First-principles data

Crystal	Symmetry	Theory	Net magnetic moment [μB per atom]
Zr4Ni4Pb3Bi	I-42m	r2SCAN meta-GGA	0.00
NaNbO2	P63/mmc	r2SCAN meta-GGA	0.00